[PBEsol ΔSCF on r²SCAN+rVV10 geometries] clean Cu(111) surface, surface Cu atom (bonded to 9 Cu, and to C of the adsorbate; level with the adsorbate-free surface's top heavy atom; one of 3 alike) beside reacted COS (split into CO (on Cu) and S (on Cu)), coverage 1.14 × 10¹⁴ cm⁻² (remark: its lab check passed, but had no case like this; other products may be lower): BE(Cu 2p3/2) relative to the Fermi edge with single-line experimental calibration = 933.04 eV, copper 2p3/2 core-electron binding energy shift (ΔCEBE) from the same level in the substrate = 0.23 eV